{"compound": "orthorhombic GaAl2As2Sb(010) slab", "space_group": "Imm2", "system": "12.4 Å thin film", "method": "HSE12s", "calculated band gap [eV]": 1.19}
{"compound": "Sc4Pd2CuGa", "space_group": "R-3m", "system": "neutral Cu-on-Ga antisite, 32-atom cell, from the pure elements", "method": "r2SCAN+SOC", "defect formation energy [eV]": 0.82}
{"compound": "MgTi2C", "space_group": "R-3m", "system": "neutral Mg vacancy, 28-atom cell", "method": "mBEEF", "remark": "doubtful: the average over energy may be far from the value at the Fermi level itself, and can even change the other way", "density of states within about 0.4 eV of the Fermi level [states/eV per atom]": 0.520}
{"compound": "tetragonal Y5ScAl4", "space_group": "P4/mmm", "system": "neutral Sc vacancy (V_Sc), supercell size: 40 atoms, reference: pure elements", "method": "MACE-MPA-0 (machine-learned potential)", "defect formation energy [eV]": 1.50}